Calculated properties

When a Ga atom (neighbours O at 1.83, 1.86, 1.86 and 1.88 Å; nearest metal Zn at 3.08 Å; 4.58 Å from the defect) at an O vacancy (charge +1; the missing O was bonded to 1 In and 3 Zn; nearest metals Zn at 1.9 Å, Zn at 2.1 Å, In at 2.1 Å, Zn at 2.5 Å and Ga at 3.3 Å) in amorphous InGaZnO4 is calculated with DFT-r2SCAN (remark: not checked against measurements; a learned potential made the glass; it may ionize in a larger cell; this method's Ga and In couplings were 30 to 70% too small in two measured radicals; the isotropic part lacks core polarization; this form is never the stable one in HSE06), the ⁶⁹Ga isotropic hyperfine coupling constant is 148 MHz, the smallest-magnitude ⁶⁹Ga A-tensor principal value is 144 MHz, the ⁶⁹Ga hyperfine coupling Ayy (intermediate-magnitude principal value) is 145 MHz and the ⁶⁹Ga HFC tensor principal value of greatest magnitude is 155 MHz.
We ran DFT-r2SCAN on a Ga atom (neighbours O at 1.82, 1.82 and 1.90 Å; H at 1.98 Å; nearest metal Ga at 2.73 Å; 1.61 Å from the defect) at an O vacancy holding one H (charge 0; as H on metal; the missing O was bonded to 3 Ga and 1 Zn; nearest metals Ga at 1.6 Å, Ga at 1.9 Å, Ga at 2.3 Å, Zn at 2.7 Å and Ga at 3.4 Å) in gallium zinc oxide (amorphous, 5 Ga per 1 Zn) (remark: not checked against measurements; a learned potential made the glass; this method's Ga and In couplings were 30 to 70% too small in two measured radicals; the isotropic part lacks core polarization; this form is never the stable one in HSE06) and found that its ⁶⁹Ga isotropic hyperfine coupling constant is 504 MHz, its smallest-magnitude ⁶⁹Ga A-tensor principal value is 466 MHz, its ⁶⁹Ga hyperfine coupling Ayy (intermediate-magnitude principal value) is 474 MHz and its ⁶⁹Ga HFC tensor principal value of greatest magnitude is 574 MHz.